Simulation summary

r2SCAN run on SnGe₂Si₅ in Amm2 finished: shear sound speed (polycrystalline) = 3.902 km s⁻¹, θ_D from the mean sound velocity = 455.8 K
LDA run on Rb₂PdTe₂ in Immm finished: volume = 32.4 Å³ per atom